Computed values

With BEEF-vdW, we obtain for Sc3ZnGa3Ge2(10-10) surface in P-62m, #189 (17.6 Å film) (remark: doubtful: it includes the strain energy of another functional's geometry) a surface energy per unit area of 0.95 J m-2.
Calculations on Sn2HgS3(100) surface in I4/mmm, #139 (8.1 Å film) with PBEsol yield a surface energy per unit area of 0.22 J m-2.
Calculations on Zr5RuCo4(110) surface in P4/mmm, #123 (6.7 Å film) with r2SCAN yield a surface energy per unit area of 2.06 J m-2.
With PBEsol, we obtain for the (111) surface of CrCo3 in Pm-3m (6.0 Å film) (remark: doubtful) a surface energy per unit area of 2.83 J m-2.
Calculations on Hg2InSe(010) surface in C2/m, #12 (10.2 Å film) with HSEsol (remark: doubtful: it includes the strain energy of another functional's geometry) yield a surface energy per unit area of 0.35 J m-2.
With SCAN+rVV10, we obtain for MgPb2SSe2(11-20) surface in P3m1, #156 (8.2 Å film) (remark: doubtful: it includes the strain energy of another functional's geometry) a surface energy per unit area of 0.40 J m-2.
With MACE-MPA-0 (machine-learned potential), we obtain for the (110) surface of Ti5Te4 in I4/m (14.3 Å film) a surface energy per unit area of 0.43 J m-2.
With HSE06, we obtain for Ta2W4Mo(010) surface in Cm, #8 (4.5 Å film) (remark: doubtful: it includes the strain energy of another functional's geometry) a surface energy per unit area of 3.37 J m-2.
With LDA, we obtain for Ga2STe2(100) surface in Imm2, #44 (10.3 Å film) (remark: doubtful: it includes the strain energy of another functional's geometry) a surface energy per unit area of 0.46 J m-2.
With SevenNet-l3i5 (machine-learned potential), we obtain for VPd(100) surface in Pnma, #62 (9.2 Å film) a surface energy per unit area of 1.39 J m-2.
Calculations on the (10-10) surface of Y2MnGa3 in P63/mmc (14.3 Å film) with PBEsol yield a surface energy per unit area of 1.28 J m-2.
With EAM (force field), we obtain for Co2Pd6Ni(100) surface in Fmmm, #69 (7.6 Å film) a surface energy per unit area of 1.71 J m-2.
With r2SCAN, we obtain for Ta2Pd3(110) surface in I4/mmm, #139 (4.0 Å film) a surface energy per unit area of 2.25 J m-2.
Calculations on NiAs-type ScTe(11-20) surface in P6_3/mmc, #194 (10.1 Å film) with r2SCAN+SOC (remark: doubtful: it includes the strain energy of another functional's geometry) yield a surface energy per unit area of 0.76 J m-2.
With r2SCAN, we obtain for TaSi2C3(11-20) surface in P3m1, #156 (8.5 Å film) a surface energy per unit area of 1.18 J m-2.
Calculations on LaBrI2(110) surface in P2_1/m, #11 (11.6 Å film) with BLYP+D3(BJ) (remark: doubtful: it includes the strain energy of another functional's geometry) yield a surface energy per unit area of 0.52 J m-2.
Calculations on SrLa2Sn2(100) surface in P4/mbm, #127 (13.5 Å film) with r2SCAN+SOC yield a surface energy per unit area of 1.06 J m-2.
Calculations on HfPd2P2(11-20) surface in P-3m1, #164 (7.8 Å film) with r2SCAN-L yield a surface energy per unit area of 1.10 J m-2.
Calculations on VCoGe(100) surface in Pnma, #62 (14.9 Å film) with r2SCAN+rVV10 yield a surface energy per unit area of 2.50 J m-2.
With r2SCAN+D3(BJ)-ATM, we obtain for BaScAu(100) surface in P4/nmm, #129 (9.6 Å film) a surface energy per unit area of 0.85 J m-2.
With r2SCAN+rVV10, we obtain for the (101) surface of SrNi4Ga2 in I4/mcm (10.5 Å film) a surface energy per unit area of 1.53 J m-2.
Calculations on CrMoCN(11-20) surface in P3m1, #156 (8.3 Å film) with PBEsol yield a surface energy per unit area of 2.69 J m-2.
Calculations on Rh3Ni2CuAl6(001) surface in C2/m, #12 (6.2 Å film) with PBEsol yield a surface energy per unit area of 1.78 J m-2.
Calculations on V2O3(11-20) surface in R-3, #148 (4.8 Å film) with PET-OMat-S (machine-learned potential) yield a surface energy per unit area of 1.26 J m-2.